cubic Mn3AlC in Pm-3m, no. 221 | r2SCAN (remark: metallic, and in good metals electrons carry most of the heat) | bulk-to-shear modulus ratio: 1.51 | speed of sound (longitudinal): 6.37 km/s | shear-wave speed c_s: 3.78 km/s | mean sound velocity v_m: 4.19 km/s | Debye characteristic temperature: 539 K | amorphous limit of the lattice thermal conductivity: 1.4 W m⁻¹ K⁻¹
trigonal potassium nickel(IV) periodate (KNiIO6) in P312, no. 149 | r2SCAN | bulk-to-shear modulus ratio: 1.87 | speed of sound (longitudinal): 5.10 km/s | shear-wave speed c_s: 2.85 km/s | mean sound velocity v_m: 3.17 km/s | Debye characteristic temperature: 388 K | amorphous limit of the lattice thermal conductivity: 1.0 W m⁻¹ K⁻¹
triclinic K4PdAs2S8 in P-1, no. 2 | r2SCAN+rVV10 | bulk-to-shear modulus ratio: 1.98 | speed of sound (longitudinal): 3.35 km/s | shear-wave speed c_s: 1.84 km/s | mean sound velocity v_m: 2.05 km/s | Debye characteristic temperature: 206 K | amorphous limit of the lattice thermal conductivity: 0.44 W m⁻¹ K⁻¹
tetragonal Sc3Rh2 in P4/mmm, no. 123 | r2SCAN (remark: metallic, and in good metals electrons carry most of the heat) | bulk-to-shear modulus ratio: 2.24 | speed of sound (longitudinal): 5.27 km/s | shear-wave speed c_s: 2.79 km/s | mean sound velocity v_m: 3.12 km/s | Debye characteristic temperature: 353 K | amorphous limit of the lattice thermal conductivity: 0.87 W m⁻¹ K⁻¹